Computed values

| compound | system | method | remark | A_iso(¹⁷O) [MHz] | smallest-magnitude ¹⁷O A-tensor principal component [MHz] | oxygen-17 principal hyperfine parameter A of intermediate magnitude [MHz] | largest-magnitude principal value of the ¹⁷O hyperfine tensor [MHz] |
|---|---|---|---|---|---|---|---|
| low-density non-crystalline InGaZnO4 (mass density 4.75 g/cm³) | O atom (neighbours Ga at 1.82 Å (which has 3 O), Ga at 1.88 Å (4 O), In at 2.21 Å (5 O); 2.78 Å from the defect) at an O vacancy (charge +1; the missing O was bonded to 2 In and 1 Ga; nearest metals Ga at 1.9 Å, In at 2.0 Å, In at 2.5 Å, Ga at 3.3 Å and In at 3.7 Å) | HSE06 on r²SCAN geometries | not checked against measurements; a learned potential made the glass; this form is never the stable one in HSE06 | -34.2 | -21.9 | -22.7 | -58.1 |